formula, symmetry, case, theory, result
monoclinic Ba3Ca2SnS6, "C2, monoclinic", -, DFT (r2SCAN), "calculated direct gap E_g,dir 2.368 eV"
cubic K2NbAsO6, "Fm-3m, cubic", -, GW (G0W0 from r2SCAN), "calculated direct gap E_g,dir 3.712 eV"
FrLiHgS2, I-4m2, +2.25% shear strain between [110] and [001], DFT (LDA), "calculated direct gap E_g,dir 0.929 eV"
hexagonal Ba2SrBr6, "P-62m, hexagonal", -, vdW-DF3-opt1, "calculated direct gap E_g,dir 3.496 eV"
hexagonal Li2Ba2SbBi, "P-6m2, hexagonal", -, DFT-PBEsol, "calculated direct gap E_g,dir 0.695 eV"
tetragonal AgAlSnS4, "I-4, tetragonal", at the lattice parameters of AgAlSnSe4, hybrid DFT (HSE06), "calculated direct gap E_g,dir 2.569 eV"
rhombohedral CdPb3Se3Te, "R3m, rhombohedral", -, HISS, "calculated direct gap E_g,dir 2.312 eV; orientationally averaged effective hole mass (harmonic average) 0.566 m₀; Voigt–Reuss–Hill shear modulus 9.05 GPa; Young's modulus (Voigt–Reuss–Hill average) 24.34 GPa; elastic stiffness constant C11 59.41 GPa; elastic stiffness constant C12 45.02 GPa"
YScAlN3, P3m1, -, DFT (LDA), "calculated direct gap E_g,dir 1.412 eV"